First-principles data

[HSE06 on r2SCAN geometries] reduced-density amorphous InGaZnO4 (ρ = 5.24 g cm⁻³), H atom (neighbours Ga at 1.56 Å (which has 3 O); nearest O at 2.81 and 2.81 Å) at interstitial H (charge -1; as H on metal; nearest metals Ga at 1.6 Å, Zn at 3.1 Å, Zn at 3.2 Å, Ga at 3.2 Å and Zn at 3.3 Å) (remark: such values missed their lab check, which had only other elements; a learned potential made the glass; usually not the lowest form at this charge): ²H NMR quadrupolar coupling parameter C_Q = 0.076 MHz, ηQ = 0.04